First-principles data

At the PBEsol, with HSE06's band energies level, trigonal MgCd2P2 (P-3m1, no. 164) (carriers: electrons) shows an electron mobility μ_e along the most favorable axis, from full electron–phonon matrix elements of 400 cm²/Vs, a basal-plane electron mobility (tetragonal, trigonal or hexagonal crystal) of 380 cm²/Vs, a mobility of electrons along the unique axis c of a uniaxial crystal of 400 cm²/Vs, a product of the electron mobility and the 3/2 power of the relative DOS effective mass of 270 cm²/Vs, a τ_m (electrons) of 50 fs and a thermopower magnitude at an electron density of 10¹⁸ cm⁻³ from the same model of 410 uV/K. At the PBEsol, with HSE06's band energies level, orthorhombic K2AuSb (Cmcm, no. 63) (carriers: electrons) shows an electron mobility μ_e along the most favorable axis, from full electron–phonon matrix elements of 170 cm²/Vs, a product of the electron mobility and the 3/2 power of the relative DOS effective mass of 26 cm²/Vs, a τ_m (electrons) of 19 fs, a thermopower magnitude at an electron density of 10¹⁸ cm⁻³ from the same model of 390 uV/K, a percentage of n-type resistivity due to acoustic-phonon scattering, rounded to the nearest 5% of 0.0 % and a HSE06 electron DOS effective mass of 0.42 m₀. According to PBEsol, with HSE06's band energies, rhombohedral calcium orthotellurate (R3, no. 146) (carriers: electrons) has an electron mobility μ_e along the most favorable axis, from full electron–phonon matrix elements of 54 cm²/Vs, a basal-plane electron mobility (tetragonal, trigonal or hexagonal crystal) of 54 cm²/Vs, a mobility of electrons along the unique axis c of a uniaxial crystal of 46 cm²/Vs, a product of the electron mobility and the 3/2 power of the relative DOS effective mass of 22 cm²/Vs, a τ_m (electrons) of 17 fs and a percentage of n-type resistivity due to acoustic-phonon scattering, rounded to the nearest 5% of 10 %. According to PBEsol, with HSE06's band energies, hexagonal lanthana (carriers: both) has an electron mobility μ_e along the most favorable axis, from full electron–phonon matrix elements of 15 cm²/Vs, a basal-plane electron mobility (tetragonal, trigonal or hexagonal crystal) of 13 cm²/Vs, a mobility of electrons along the unique axis c of a uniaxial crystal of 15 cm²/Vs, a product of the electron mobility and the 3/2 power of the relative DOS effective mass of 37 cm²/Vs, a τ_m (electrons) of 10 fs and a thermopower magnitude at an electron density of 10¹⁸ cm⁻³ from the same model of 530 uV/K. At the PBEsol, with HSE06's band energies level, rhombohedral RbInO2 (R-3m, no. 166) (carriers: electrons) shows an electron mobility μ_e along the most favorable axis, from full electron–phonon matrix elements of 180 cm²/Vs, a basal-plane electron mobility (tetragonal, trigonal or hexagonal crystal) of 180 cm²/Vs, a mobility of electrons along the unique axis c of a uniaxial crystal of 120 cm²/Vs, a product of the electron mobility and the 3/2 power of the relative DOS effective mass of 27 cm²/Vs, a τ_m (electrons) of 29 fs and a HSE06 electron DOS effective mass of 0.30 m₀. At the PBEsol, with HSE06's band energies level, tetragonal NaLiTe (P4/nmm, no. 129) (carriers: electrons) shows an electron mobility μ_e along the most favorable axis, from full electron–phonon matrix elements of 57 cm²/Vs, a basal-plane electron mobility (tetragonal, trigonal or hexagonal crystal) of 46 cm²/Vs, a mobility of electrons along the unique axis c of a uniaxial crystal of 57 cm²/Vs, a product of the electron mobility and the 3/2 power of the relative DOS effective mass of 32 cm²/Vs, a τ_m (electrons) of 13 fs and a thermopower magnitude at an electron density of 10¹⁸ cm⁻³ from the same model of 440 uV/K.